Calculated properties

Formula & Space group & Case & lab value & Functional & Calculated band gap [eV] \\
\hline
Al$_6$Co$_2$RhRu$_3$ & Cmmm, #65 & - & - & PBEsol & 0.00 \\
4H-CSi & - & at 9 GPa & CSi (4H, P63mc) at ambient pressure: band gap = 3.1 eV (298 K) & AM05 & 2.12 \\
hexagonal La2O3 & P-3m1 & -1% biaxial strain in the (0001) plane & unstrained La2O3 (P-3m1): band gap = 6.0 eV (approximate) & r2SCAN & 4.36 \\
ordered Ta$_{0.75}$Nb$_{0.25}$Se$_2$ & - & two-dimensional structure & - & r2SCAN & 0.00 \\